First-principles data

| crystal | method | remark | result |
|---|---|---|---|
| film of orthorhombic GeSe(100) on cubic YPtSb(110) | r2SCAN+rVV10 | - | interface separation energy 0.964 J/m^2; shortest nearest-neighbour distance across the interface 2.46 Å; interface dipole potential 0.368 eV |
| film of cubic NaCl(110) on rhombohedral LiRhO2(10-14) | r2SCAN+rVV10 | - | interface separation energy 0.839 J/m^2; shortest nearest-neighbour distance across the interface 2.38 Å; interface dipole potential -0.313 eV |
| Cc Cu2SiSe3(010) on F-43m InAs(110) | r2SCAN+rVV10 | - | interface separation energy 0.492 J/m^2; shortest nearest-neighbour distance across the interface 2.38 Å; interface dipole potential 0.297 eV |
| film of orthorhombic Nb2B3(010) on hexagonal InGaO3(10-10) | r2SCAN+rVV10 | this method failed a lab check: work of separation | interface separation energy 2.36 J/m^2 |
| film of cubic NdZn(100) on monoclinic Sb2AsS2(20-1) | r2SCAN+rVV10 | this method failed a lab check: work of separation | interface separation energy 2.68 J/m^2 |
| film of tetragonal CaWO4(001) on 4H SiC(11-20) | r2SCAN+rVV10 | - | interface separation energy 2.27 J/m^2; shortest nearest-neighbour distance across the interface 1.68 Å; interface dipole potential -0.709 eV |
| film of Ag(111) on anti-CdI2-structured Ta2C(01−12) | r2SCAN+rVV10 | - | work of interfacial separation per unit area 2.56 J/m^2; W_adh (upper limit 2 × metal surface energy) 2.48 J/m^2; wetting angle θ 0 °; equilibrium interface separation deq 2.03 Å |
| film of cubic Au(111) on orthorhombic ScAlN2(110) [wurtzite (10-10)], coincidence cell 4 | r2SCAN+rVV10 | this method failed a lab check: work of separation | interface separation energy 1.55 J/m^2 |
| film of tetragonal Sn(100) on orthorhombic Ba2ZnAs2(010) | r2SCAN+rVV10 | this method failed a lab check: work of separation | interface separation energy 0.942 J/m^2 |
| Pnma YScO3(001) on Fd-3m Si(110), fit 2 | r2SCAN+rVV10 | - | interface separation energy 2.04 J/m^2; shortest nearest-neighbour distance across the interface 1.73 Å; interface dipole potential -1.71 eV |
| film of cubic HfIr3(111) on cubic ZrIr3(111) | r2SCAN+rVV10 | - | interface separation energy 6.05 J/m^2; shortest nearest-neighbour distance across the interface 2.78 Å; contact potential difference 0.110 eV |
| Fm-3m HfN(100) on Fm-3m Rb2TeCl6(100) | r2SCAN+rVV10 | this method failed a lab check: work of separation | interface separation energy 0.505 J/m^2 |